{"compound": "AlTiN2", "space_group": "I41/amd", "system": "He bound to the Ti vacancy, He coordinated to 6 N, one Al atom shifted from its own site onto the Ti sublattice", "method": "r2SCAN", "remark": "not checked against measurements; the lone vacancy reconstructs, with one Al atom moved from its own site to a site of Ti", "binding energy of interstitial He to the vacancy (positive if they attract, without zero-point energy) [eV]": 3.98, "binding energy of interstitial He to the vacancy (positive if they attract, with zero-point energy) [eV]": 4.03}
{"compound": "Al3Ni2", "space_group": "P-3m1", "system": "He bound to the Al vacancy, lowest-energy Al site, He coordinated by 5 Ni and 3 Al", "method": "r2SCAN+rVV10 on rescaled r2SCAN geometries", "remark": "not checked against measurements; a lower form may have been missed; includes the vacancy's move to another kind of site", "binding energy of interstitial He to the vacancy (positive if they attract, without zero-point energy) [eV]": 0.10, "binding energy of interstitial He to the vacancy (positive if they attract, with zero-point energy from r2SCAN) [eV]": 0.14}
{"compound": "AlRh", "space_group": "Pm-3m", "system": "He bound to the Rh vacancy, He coordination: 8 Al + 6 Rh", "method": "RPBE on rescaled r2SCAN geometries", "remark": "not checked against measurements", "binding energy of interstitial He to the vacancy (positive if they attract, without zero-point energy) [eV]": 3.81, "binding energy of interstitial He to the vacancy (positive if they attract, with zero-point energy from r2SCAN) [eV]": 3.83}